Simulation summary

a-InGaZnO (In:Ga:Zn = 2:3:1), O atom (bonded to 2 Ga and 1 Zn; 2.87 Å from the defect) at an O vacancy (charge 0; the missing O was bonded to 1 In and 2 Ga; nearest metals Ga at 1.5 Å, In at 1.9 Å, Ga at 2.4 Å, Ga at 3.3 Å and Ga at 3.7 Å)
functional: HSE06 on r²SCAN geometries
remark: such values missed their lab check; a learned potential made the glass
¹⁷O quadrupolar coupling constant C_Q: 5.48 MHz

a-InGaZnO (In:Ga:Zn = 2:1:2), O atom (bonded to 1 In, 1 Ga and 1 Zn; 3.54 Å from the defect) at interstitial H (charge +1; as a hydroxyl; nearest metals In at 2.5 Å, In at 2.5 Å, In at 2.7 Å, Zn at 3.0 Å and In at 3.3 Å)
functional: r2SCAN
remark: such values missed their lab check; a learned potential made the glass
¹⁷O quadrupolar coupling constant C_Q: 4.33 MHz
EFG asymmetry parameter η: 0.60

a-InGaZnO (In:Ga:Zn = 1:4:1), O atom (bonded to 3 Ga at 1.86 to 1.95 Å), melt-quench model no. 8, without defects
functional: HSE06 on r²SCAN geometries
remark: such values missed their lab check; a learned potential made the glass
¹⁷O quadrupolar coupling constant C_Q: 6.25 MHz

a-InGaZnO (In:Ga:Zn = 3:2:1), O atom (bonded to 2 In and 2 Ga; to 2 In and 1 Ga without the defect; 2.69 Å from the defect) at an O vacancy with two H 2.1 and 4.1 Å away (charge +2; as one H on metal and a hydroxyl; the missing O was bonded to 1 In and 2 Ga; the metals nearest to the vacant site are Ga at 2.4 Å, In at 2.5 Å, Ga at 2.6 Å, In at 3.2 Å and In at 3.3 Å)
functional: r2SCAN
remark: such values missed their lab check; a learned potential made the glass
¹⁷O quadrupolar coupling constant C_Q: 2.41 MHz
EFG asymmetry parameter η: 0.31

a-InGaZnO (In:Ga:Zn = 4:1:1), O atom (bonded to 2 In and 2 Zn; to 2 In and 1 Zn without the defect; 3.62 Å from the defect) at an O vacancy with one H 4.2 Å away (charge -1; as H on metal; the missing O was bonded to 1 In and 2 Ga; the metals nearest to the vacant site are Zn at 1.7 Å, In at 1.8 Å, In at 2.3 Å, In at 2.4 Å and Ga at 3.5 Å)
functional: HSE06 on r²SCAN geometries
remark: such values missed their lab check; a learned potential made the glass; metals trap two of the electrons, and in HSE06 such forms are almost never as stable as charge +1
¹⁷O quadrupolar coupling constant C_Q: 4.17 MHz

a-InGaZnO (In:Ga:Zn = 1:1:2), O atom (bonded to 2 In, 1 Ga and 1 Zn; 3.30 Å from the defect) at an O vacancy holding one H (charge +1; as H on metal; the missing O was bonded to 1 In and 2 Zn; nearest metals Zn at 1.9 Å, Zn at 1.9 Å, In at 2.8 Å, Ga at 3.2 Å and Ga at 3.4 Å)
functional: r2SCAN
remark: such values missed their lab check; a learned potential made the glass
¹⁷O quadrupolar coupling constant C_Q: -2.39 MHz
EFG asymmetry parameter η: 0.23

amorphous In2O3, O atom (bonded to 3 In at 2.02 to 2.12 Å), defect-free, quenched sample 7
functional: HSE06 on r²SCAN geometries
remark: such values missed their lab check; a learned potential made the glass
¹⁷O quadrupolar coupling constant C_Q: 5.63 MHz

amorphous In-Zn-O with In:Zn = 2:1, O atom (neighbours Zn at 1.83 Å (which has 3 O), Zn at 1.97 Å (5 O), In at 2.04 Å (4 O); 2.59 Å from the defect) at an O vacancy (charge +2; the missing O was bonded to 1 In and 3 Zn; nearest metals Zn at 1.9 Å, Zn at 2.3 Å, Zn at 2.4 Å, In at 2.5 Å and In at 3.3 Å)
functional: r2SCAN
remark: such values missed their lab check; a learned potential made the glass
¹⁷O quadrupolar coupling constant C_Q: 5.53 MHz
EFG asymmetry parameter η: 0.53

amorphous Ga-Zn-O with Ga:Zn = 1:1, O atom (bonded to 1 Ga and 3 Zn; 3.30 Å from the defect) at an O vacancy (charge +2; the missing O was bonded to 2 Ga and 1 Zn; nearest metals Ga at 1.9 Å, Zn at 2.0 Å, Ga at 2.7 Å, Ga at 3.3 Å and Zn at 3.4 Å)
functional: LAK on r²SCAN geometries
remark: such values missed their lab check; a learned potential made the glass
¹⁷O quadrupolar coupling constant C_Q: -1.34 MHz

amorphous Ga-Zn-O with Ga:Zn = 1:5, O atom (bonded to 4 Zn at 1.95 to 2.14 Å), melt-quench model no. 5, without defects
functional: r2SCAN
remark: such values missed their lab check; a learned potential made the glass
¹⁷O quadrupolar coupling constant C_Q: 1.60 MHz
EFG asymmetry parameter η: 0.76

amorphous In-Ga-O with In:Ga = 2:1, O atom (bonded to 2 In and 1 Ga; 3.51 Å from the defect) at interstitial H (charge -1; as a hydroxyl; nearest metals Ga at 2.4 Å, In at 2.5 Å, In at 2.7 Å, In at 2.7 Å and In at 2.8 Å)
functional: LAK on r²SCAN geometries
remark: such values missed their lab check; a learned potential made the glass; metals trap two of the electrons, and in HSE06 such forms are almost never as stable as charge +1
¹⁷O quadrupolar coupling constant C_Q: 2.49 MHz

amorphous In-Ga-O with In:Ga = 1:1, O atom (neighbours Ga at 1.83 Å (which has 3 O), In at 2.06 Å (6 O), In at 2.10 Å (5 O); 2.4 Å from the defect) at an O vacancy holding one H (charge -1; as H on metal; the missing O was bonded to 1 In and 3 Ga; nearest metals In at 1.5 Å, Ga at 1.7 Å, Ga at 2.1 Å, Ga at 2.7 Å and Ga at 3.0 Å)
functional: r2SCAN
remark: such values missed their lab check; a learned potential made the glass; metals trap two of the electrons, and in HSE06 such forms are almost never as stable as charge +1; includes a lasting rearrangement of the glass; the sign means little, as η is near 1
¹⁷O quadrupolar coupling constant C_Q: -4.23 MHz
EFG asymmetry parameter η: 0.87